First-principles data

Q: What does the study of doping limits (r²SCAN+rVV10, against HSE06's band edges) give for Li$_2$MgGeSe$_4$ [I$\bar{4}$2m, #121]?
A: The lowest Fermi level attainable by p-type doping, referenced to the VBM is 0.85 eV, the n-type dopability limit below the conduction-band minimum (CBM) is 1.10 eV and the min(n-type doping limit below CBM, p-type doping limit above VBM) is 0.85 eV.

Q: What does the study of doping limits (r²SCAN+rVV10, against HSE06's band edges) give for LiSbO$_2$ [C2/c, #15]?
A: The lowest Fermi level attainable by p-type doping, referenced to the VBM is 0.67 eV, the n-type dopability limit below the conduction-band minimum (CBM) is 0.82 eV and the min(n-type doping limit below CBM, p-type doping limit above VBM) is 0.67 eV.